| formula | symmetry | system | functional | remark | result | observed |
|---|---|---|---|---|---|---|
| Mg<sub>7</sub>MnO<sub>16</sub> | R-3, #148 | - | r2SCAN | the magnetic order is undecided | net spin moment 0.21 μB/atom | - |
| Cr<sub>2</sub>VSi<sub>6</sub> | C222, #21 | - | r2SCAN | the magnetic order is undecided | maximum local magnetic moment 0.44 μB; net magnetization 0.11 T; unsigned degree of spin polarisation at E<sub>F</sub> 81 %; energetic preference for ferromagnetism over the lowest-lying alternative ordering 4 meV per magnetic atom | - |
| La<sub>3</sub>Si | Pnma, #62 | - | PBEsol | - | net spin moment 0.00 μB/atom | - |
| MoKN<sub>2</sub> | I-42d, #122 | (101) slab | r2SCAN | - | surface formation energy 0.54 J m⁻² | - |
| Zn<sub>3</sub>Pd<sub>5</sub>Sr<sub>4</sub> | P-6m2, #187 | - | r2SCAN | - | ΔE<sub>f</sub> -0.56 eV/atom | - |
| CrIn<sub>3</sub>O<sub>6</sub> | R-3, #148 | - | r²SCAN+U | - | modulus of rigidity 72 GPa; Young's modulus 191 GPa | - |
| Ti2GeSi3 | C2221 | dilute Os solute | r2SCAN | - | heat of solution of osmium on the germanium sublattice 1.13 eV; ΔH<sub>sol</sub>(Os on Ge site) at saturation 2.47 eV; relaxation volume of Os on the Ge site 1.1 Å3 | - |
| K<sub>4</sub>SeCl<sub>2</sub> | I4<sub>1</sub>/amd, #141 | - | r²SCAN+rVV10 | - | average volume per atom 33.6 Å3/atom | - |
| CoY<sub>3</sub> | Pnma, #62 | (010) slab | RPBE | on (010), O next to Y, H to Co and Y | final-state energy E<sub>FS</sub> for H<sub>2</sub>O dissociation (adjacent fragments, RPBE) -2.52 eV | - |
| Zr<sub>2</sub>Si | I4/mcm, #140 | (332) slab | r2SCAN | - | surface formation energy 2.14 J m⁻² | - |
| BaLaCuS3 | Pnma | (201) surface | r²SCAN+rVV10 | - | surface formation energy 0.78 J m⁻² | - |
| stoiberite (V<sub>2</sub>Cu<sub>5</sub>O<sub>10</sub>) | - | - | r²SCAN+U | - | density 4.84 g/cc; energy above the convex hull of competing phases 15 meV atom⁻¹ | density 5 g/cm³ (stoiberite) |
| schafarzikite-type CoSb<sub>2</sub>O<sub>4</sub> | - | - | r²SCAN+U | - | density 5.60 g/cc; energy above the convex hull of competing phases -26 meV atom⁻¹ | - |
| Zr<sub>2</sub>Lu<sub>2</sub>O<sub>7</sub> | C2/m, #12 | (110) slab | r2SCAN | - | surface formation energy 1.31 J m⁻² | - |
| UCaBa<sub>2</sub>O<sub>6</sub> | P2<sub>1</sub>/c, #14 | (010) slab | r2SCAN | - | surface formation energy 1.01 J m⁻² | - |
| MgHgTe2 | R3m | - | DD-r²SCANH with spin-orbit coupling | - | minimum direct energy gap less the fundamental gap with the dielectric-dependent hybrid DD-r²SCANH 0.00 eV | - |
| Th<sub>4</sub>Si<sub>3</sub>S | Cmmm, #65 | - | r2SCAN | - | bulk elastic modulus 96 GPa | - |
| Co<sub>14</sub>FeGe | P4/mmm, #123 | (101) slab | RPBE | - | adsorption energy of atomic oxygen at the GGA-RPBE level -0.154 eV | - |
| AlSiCN | P3m1, #156 | (11-20) slab | DD-RSH-CAM, as a correction to r²SCAN | - | electron affinity χ calculated with DD-RSH-CAM 1.47 eV; IP (DD-RSH-CAM, most stable surface) 6.45 eV | - |
| SrP<sub>3</sub> | C2/m, #12 | - | r2SCAN | - | density 3.35 g/cc; energy above the convex hull of competing phases -34 meV atom⁻¹; cohesion energy 3.78 eV/atom | - |
| Cd3(PO4)2 | P21/c | (011) surface | RPBE | on (011), next to Cd and O | dissociative adsorption barrier of gas-phase H<sub>2</sub> (RPBE) 0.39 eV; RPBE transition-state energy for H<sub>2</sub> dissociation 0.39 eV; final-state energy E<sub>FS</sub> for H<sub>2</sub> dissociation (adjacent fragments, RPBE) -0.15 eV | - |
| In<sub>2</sub>LiPSe<sub>2</sub> | I-4m2, #119 | - | r²SCAN+rVV10 | - | average volume per atom 25.6 Å3/atom | - |
| CuRhBa<sub>2</sub> | P6<sub>3</sub>/mmc, #194 | - | r²SCAN+rVV10 | - | ħω_p,a 1.76 eV; ω<sub>p</sub>,b 1.76 eV; plasma frequency ω<sub>p</sub> along c 2.51 eV; intraband plasma frequency maximised over crystal directions 2.51 eV | - |
| ordered Hf<sub>0.125</sub>Ti<sub>0.875</sub>N | Fm-3m, #225 | neutral nitrogen vacancy (V<sub>N</sub>) | r2SCAN | - | net moment change per monovacancy (ΔM<sub>vac</sub>) 0.00 μB | - |